Simulation summary

r2SCAN+rVV10 on rev-vdW-DF2 geometries predicts that an ordered monolayer of the amine C8H19N (R-NH2 → RNH2*, R = octyl) on clean Mo(110) (surface density 3.58 molecules per nm², 1 in each cell) (remark: this kind of calculation missed its lab check; such changes were mostly too negative) has a change in work function on coating of -2.36 eV.
rev-vdW-DF2//r2SCAN+rVV10 predicts that the reaction O-H* + Ru(tmm)(CO)3 → O-Ru(CO)3(tmm·H)* (Ru(tmm)(CO)3 = tricarbonyl(trimethylenemethane)ruthenium) at a full inhibitor layer of butanethiol (bound by BuSH + OH* → C4H9S* + H2O; 2.7 per nm²) on amorphous TiO2 with 4.1 OH/nm² (1.46 nm² supercell) (remark: not checked against measurements; a higher saddle may lie on the way; a surface atom is drawn up, over an unknown barrier; an unconfirmed saddle; one patch of a glass that a learned potential made) has a transition-state energy (relative to the separated reactants) of 0.98 eV, an activation barrier (from the adsorbed state) of 1.63 eV and a shift of the transition-state energy by the inhibitor (inhibited less uninhibited surface, each at its best site) of 0.62 eV.
DD-RSH-CAM predicts that Na on Zr's site in PbZrO3 (space group Pbam) (remark: this charge state isn't settled) has a distance from the Na atom to its nearest neighbour, O (charge -1) of 2.28 Å, a displacement of the Na atom from the lattice site (charge -1) of 0.26 Å, a distance from the Na atom to its nearest neighbour, O (charge -3) of 2.19 Å and a displacement of the Na atom from the lattice site (charge -3) of 0.12 Å.
optB88-vdW//r2SCAN+rVV10 predicts that methoxo(methyl)bis(methylcyclopentadienyl)hafnium adsorbed on a full inhibitor layer of bis(dimethylamino)dimethylsilane (bound by SiMe2(NMe2)2 → SiC4H12N* + C2H6N*; 1.3 per nm²), less one molecule per cell, on clean W(110) (1.48 nm² supercell) (remark: not checked against measurements) has a molecular adsorption energy (negative if bound) of -1.45 eV.
transition-state theory on r2SCAN+rVV10 predicts that the reaction [C4H9O3P]H* + Ru(EtCp)2 → [C4H9O3P]Ru(EtCp)* + EtCpH (Ru(EtCp)2 = bis(ethylcyclopentadienyl)ruthenium) at a full inhibitor layer of butylphosphonic acid (bound by BuPO3H2 + OH* → PC4H10O3* + H2O; 5.4 per nm²) on amorphous Al2O3 with 7.2 OH/nm² (1.11 nm² supercell, gas pressure 10 Pa) (remark: not checked against measurements; an unconfirmed saddle; one patch of a glass that a learned potential made; the reference layer relaxed to a lower form; the separated products may be too high; the slab has a lower form; with estimated vibrations) has a log10 of the net rate per site in s⁻¹, ignoring competing reactions (150 °C) of -37.5, a log10 of the net rate per site in s⁻¹, ignoring competing reactions (250 °C) of -30.8 and a log10 of the net rate per site in s⁻¹, ignoring competing reactions (350 °C) of -26.3.
r2SCAN-D4//PBE0-D3(BJ) gives gaseous MoOCl3 (N2 bath gas at 100 Pa, reactant at 10 Pa) (remark: not checked against measurements; a ground state's spin is unsure) a log10 of the equilibrium fraction of formula units that are monomers (100 °C) of 0.0, a log10 of the equilibrium fraction of formula units that are monomers (200 °C) of 0.0, a log10 of the equilibrium fraction of formula units that are monomers (300 °C) of 0.0 and a log10 of the equilibrium fraction of formula units that are monomers (400 °C) of 0.0.
HSE06+rVV10 on r2SCAN+rVV10 geometries gives Mg/1H-MoSe2 free-standing monolayer with one Se2 double vacancy, both Se atoms of a column removed (one Mg atom) (as adsorbed, periodic sheet model with 79 atoms) a highest filled level relative to the vacuum (on the atom's side) of -5.05 eV and a lowest empty level relative to the vacuum (on the atom's side) of -3.91 eV.
r2SCAN+rVV10 gives Mo(CO)6 on a free-standing WSe2 monolayer (intact molecule, surface coverage 0.66 nm^-2) a deformation energy of the surface of 0.00 eV, a deformation energy of the adsorbate of 0.00 eV, an interaction energy of the deformed adsorbate and surface of -0.37 eV and a nonlocal dispersion term of the adsorption energy of -0.32 eV.